{"compound": "beta-FeP4", "space_group": "C2/c", "system": "conduction electrons", "method": "r2SCAN+SOC", "remark": "The undoped crystal's own electrons and holes change the coefficient by 10 μV/K or more up to 10¹⁸ per cm³ at 900 K, and the second set's often at heavier doping and lower temperature too. Those values hang on the gap, and on giving electrons and holes the same relaxation time. r2SCAN usually makes a gap too narrow", "maximum power factor divided by relaxation time at 300 K [×10¹⁰ W/(m K² s)]": 22, "maximum power factor divided by relaxation time at 600 K [×10¹⁰ W/(m K² s)]": 53, "maximum power factor divided by relaxation time at 900 K [×10¹⁰ W/(m K² s)]": 79}
{"compound": "LiN3·H2O", "space_group": "P63/mcm", "method": "r2SCAN meta-GGA", "nearest-neighbour O–H distance [Å]": 0.98, "closest N–N contact distance [Å]": 1.17, "nearest-neighbour Li–O distance [Å]": 2.14, "nearest-neighbour Li–N distance [Å]": 2.21}